DFT results

[DFT-PBEsol] ordered Na₀.₅Li₀.₅InO₂ (I4̄): volume per atom = 14.3 Å3/atom